Computed values

cubic ZrSeS (F4̄3m) by r2SCAN+rVV10 => net spin moment 0.00 μB/atom
thenardite-type Cd₂SiO₄ by HSE06 => net spin moment 0.00 μB/atom
Bi2SnO4 (I4/mmm) by optB86b-vdW => net spin moment 0.00 μB/atom
rhombohedral Ge₃₁NbTe₈Se₂₄ (R3m) by r2SCAN+rVV10 => net spin moment 0.00 μB/atom
CaHf2N3 (P63/mmc) by r2SCAN+rVV10 => net spin moment 0.00 μB/atom
HfBi (P4/nmm) by r²SCAN => net spin moment 0.00 μB/atom
monoclinic In₂Ba₃As₄ (C2/c) by r2SCAN+rVV10 => net spin moment 0.00 μB/atom
Cu3Ge2Nb2O12 (Pn-3) by r2SCAN+U => net spin moment 0.00 μB/atom
rhombohedral Ti₃RbN₄ (R3̄m) by r²SCAN => net spin moment 0.00 μB/atom
Ba2PbO4 (Pbam) by PBEsol => net spin moment 0.00 μB/atom
orthorhombic Fe₂YGdO₆ (Pmc2₁) by HSE06 (remark: the magnetic order is undecided) => net spin moment 0.00 μB/atom
orthorhombic AlZnON (Pmn2₁) by r²SCAN => net spin moment 0.00 μB/atom
hexagonal ordered WSe₁.₅S₀.₅ (P6₃/mmc) by r²SCAN => net spin moment 0.00 μB/atom
Fe5(BO3)4 (P-1) by r2SCAN+U => net spin moment 0.00 μB/atom
tetragonal SnMg₂₂Te₂₄ (P4̄2m) by r2SCAN+rVV10 => net spin moment 0.00 μB/atom
TlTaO3 (Pm-3m) by r²SCAN => net spin moment 0.00 μB/atom
hexagonal Au₅Ag₃Pt₄ (P6̄2m) by r²SCAN => net spin moment 0.00 μB/atom
orthorhombic RuAs (Pnma) by HSE06 (remark: the magnetic order is undecided) => net spin moment 0.00 μB/atom
rhombohedral In₃Sc₅Mg₄S₁₆ (R3̄m) by r2SCAN+rVV10 => net spin moment 0.00 μB/atom
hexagonal Pt₄NiCa (P6̄m2) by r²SCAN => net spin moment 0.00 μB/atom
orthorhombic BiPt₂Sb (Pmmn) by r2SCAN+rVV10 => net spin moment 0.00 μB/atom
monoclinic PtGe₃O₈ (C2/m) by r²SCAN => net spin moment 0.00 μB/atom
LaMoO3 (Pnma) by r2SCAN+U => net spin moment 0.00 μB/atom
monoclinic Cd₂SbBr₂ (P2₁) by r²SCAN => net spin moment 0.00 μB/atom